DFT results

According to MS-PBEl, SiSn (P6_3mc, hexagonal) (ε_biax = +1% in the (0001) plane) has an elastic strain energy of 3.043 meV per atom and an average of the two in-plane principal stresses (tension taken as positive) of 1.411 GPa. At the DFT-HSE06 level, Mg2STe (I-42d, tetragonal) shows a computed bandgap of 3.35 eV. At the DFT (LDA) level, Y3Ag3ZrTe8 (R-3m) (remark: doubtful: the gap is so narrow that the bands may be inverted) shows a hole conductivity effective mass (directional harmonic mean) of 0.217 m₀. According to DFT-PBEsol, lanthanum tantalate (Cmc2_1, orthorhombic) (ε_biax = +1.5% in the (100) plane) has a computed bandgap of 3.54 eV.